Computed values

formula	space group	case	functional	result
L11 AgSbTe2	-	(01-15)-oriented surface	r2SCAN meta-GGA	E_surf 0.2 J m-2
Al5As3Se3	No. 25	-	HSE06 hybrid DFT	computed lowest direct bandgap 2.03 eV; computed electronic band gap Eg with SOC included 2.02 eV
AgGd2O4	No. 64	-	r2SCAN meta-GGA	magnetic moment 0.0 μB per atom
Ru2ThB2	No. 70	(111)-oriented surface	r2SCAN meta-GGA	work function Φ 3.1 eV
RaCa7Zr12O32	Cm	-	r2SCAN meta-GGA	formation enthalpy -3.5 eV atom⁻¹
As4Se3	No. 62	point defect Ge_As	the study of a defect (r2SCAN+rVV10, against HSE06's band edges)	E_f(defect) at EF = (EV + EC)/2 for the most favorable chemical potentials 0.60 eV
Ir4HfY3	No. 123	compare: mixture	DFT (PBEsol)	PBEsol equilibrium volume 18.85 A^3/atom; PBEsol formation energy -0.796 eV atom⁻¹
Pb15CoS48	Cm	-	r2SCAN+rVV10	largest local moment 2.35 μ_B; magnetic polarization J 0.00 T; E(lowest non-FM order) − E(FM) -1 meV per magnetic atom